First-principles data

crystal  symmetry  case  method  nearest-neighbour Co–N distance, charge state +1 [angstrom]  displacement of Co from the lattice site in charge state +1 [angstrom]  nearest-neighbour Co–N distance, charge state 0 [angstrom]  displacement of Co from the lattice site in charge state 0 [angstrom]  nearest-neighbour Co–N distance, charge state -1 [angstrom]  displacement of Co from the lattice site in charge state -1 [angstrom]
monoclinic GaAl7N8  No. 8  substitutional Co impurity at the Al site, atomically ordered alloy, substitution at the 2a Wyckoff site, 4 neighbouring N atoms, average site–N distance 1.90 Å  DD-RSH-CAM  1.87  0.12  1.93  0.02  2.03  0.01
monoclinic InAl7N8  No. 8  substitutional Co impurity at the Al site, alloy with ordered site occupancy, 4b crystallographic site with 4 adjacent nitrogen atoms, 1.89 Å away on average  DD-RSH-CAM  1.90  0.06  1.91  0.01  2.01  0.02